TiTaRe$_2$ (#47) was studied in DFT-HSE06, where its bulk modulus B$_0$ equals 278 GPa.
YHfPt$_4$Si$_2$ (#187) (using the YHfPt$_4$Ga$_2$ cell parameters) was studied in BEEF-vdW, where its mean density of states in a window of roughly ±0.2 eV centred on E$_F$ equals 0.229 states/eV per atom.
WSeCl4 (P-1) was studied in PET-OMAD-S+D3(BJ) (machine-learned potential), where its bulk modulus B$_0$ equals 17 GPa.
Within SevenNet-l3i5 (machine-learned potential), LaPtGa (#194) is found to have a bulk modulus B$_0$ of 80 GPa.
Within DFT-PBEsol, ScPdF6 (P-1) is found to have a formation enthalpy of -2.52 eV/atom.
Within DSH, ordered Li$_{0.5}$Na$_{0.5}$AlS$_2$ (#82) is found to have a calculated E$_{gap}$ of 5.90 eV.
Within MACE-MPA-0 (machine-learned potential), YCoC2 (Amm2) is found to have a volume per atom of 12.2 A^3/atom.
Sr$_2$Sb$_2$O$_2$S$_3$ (#12) was studied in r²SCAN+rVV10, where its volume per atom equals 21.6 A^3/atom.
Within PET-OMAD-S (machine-learned potential), Mg4Pd3In (P4/mmm) (remark: doubtful: it relaxed to a cell whose proportions differ from the given one's by over 8%) is found to have a formation enthalpy of -0.55 eV/atom.
LiCuGa2SeS3 (P1) was studied in rMS-RPBEl, where its orientationally averaged effective hole mass (harmonic average) equals 0.719 m₀.
Within PET-OMat-S (machine-learned potential), Y$_2$Sc$_2$InN$_5$ (#160) is found to have a Hill-averaged shear modulus G$_H$ of 105.7 GPa, an aggregate Young's modulus Y (VRH) of 261.7 GPa, an elastic stiffness coefficient c$_{11}$ of 325.4 GPa, an elastic stiffness coefficient c$_{12}$ of 97.65 GPa, an elastic stiffness coefficient c$_{13}$ of 80.82 GPa and an elastic stiffness coefficient c$_{33}$ of 330.3 GPa.
Sr$_2$Au$_3$Pb (#166) was studied in HISS (remark: without LO-TO splitting), where its top zone-centre optical mode equals 133 1/cm.
HfPdGe (#216) was studied in DFT-PBEsol, where its mass density equals 10.68 g/cc, its mean NN distance equals 2.623 Å, its a-axis lattice constant equals 6.058 Å and its mean distance d$_{avg}$ of the 4 nearest atoms from the Hf site equals 2.623 Å.
Within DFT-PBEsol, InSc$_3$O$_6$ (#148) is found to have an optical birefringence (extraordinary minus ordinary) of -0.131.
Within BLYP, ordered Sn$_{0.5}$Ge$_{0.5}$MoO$_4$ (#44) (remark: not the ground state) is found to have a net spin moment of 0.29 μB/atom.
Within SCAN+rVV10, Ti2CN4 (P-3m1) is found to have a formation enthalpy of -1.12 eV/atom.
Within DFT-PBEsol, MgFeO$_4$ (#30) is found to have a bulk modulus B$_0$ of 122 GPa.
Within AFQMC, AlGaN2 (Pmc21) is found to have a cohesive energy E$_c$ of 5.218 eV/atom.
Within MACE-MPA-0 (machine-learned potential), Au$_3$Cu$_5$ (#65) (+2.4% (001) biaxial strain) is found to have a frequency of the lowest Γ-point optical mode (negative values denote imaginary frequencies) of 62.36 1/cm.
Within DFT-HSE06, SrEuAu$_2$P$_2$ (#44) (using the SrCaAu$_2$P$_2$ cell parameters) is found to have a mean density of states in a window of roughly ±0.4 eV centred on E$_F$ of 0.107 states/eV per atom, a spin polarisation near the Fermi level of 46.90 % and a max. atomic spin moment m$_s$ of 6.951 Bohr magnetons.
RhPt (#166) was studied in DFT-r2SCAN (remark: without LO-TO splitting), where its top zone-centre optical mode equals 235 1/cm.
Within DFT-HSE06, Ag$_3$VTe$_4$ (#215) (+1% (110) biaxial strain) is found to have a calculated E$_g$^dir of 1.474 eV, a strain energy of 0.584 meV/atom and an average in-plane stress (tensile positive) of 0.276 GPa.
Within PBEsol+DMFT, TiNbSe4 (P2/m) is found to have a largest persistent d-electron local moment in the paramagnet of 0.161 Bohr magnetons, a highest instantaneous on-site magnetic moment of the d electrons of 1.696 Bohr magnetons and a mass enhancement factor of 1.124.
Within DFT (LDA), NbW$_4$Mo (#12) (+3% axial strain in the [010] direction) is found to have a mean density of states in a window of roughly ±0.2 eV centred on E$_F$ of 0.410 states/eV per atom.